DFT results

zinc-blende MgSe in F-43m, neutral Mg vacancy, 32-atom cell by DFT-PBEsol => mean outward relaxation of the nearest neighbours around the defect -0.071 Å, largest host-atom relaxation distance 0.071 Å
Mg3CdZn2O6 in P3m1, neutral Zn-on-Mg antisite (Zn_Mg) (site 2 of 3), 36-atom cell by DFT-r2SCAN => mean outward relaxation of the nearest neighbours around the defect 0.012 Å, largest host-atom relaxation distance 0.014 Å
Sc3Al2GaN6 in R3, neutral Ga-on-Sc antisite (Ga_Sc), 24-atom cell by DFT-r2SCAN => mean outward relaxation of the nearest neighbours around the defect -0.111 Å, largest host-atom relaxation distance 0.128 Å
In3AlAsSb3 in R3m, neutral As-on-In antisite (As_In) (site 1 of 3), 32-atom cell by DFT-PBEsol => mean outward relaxation of the nearest neighbours around the defect -0.093 Å, largest host-atom relaxation distance 0.302 Å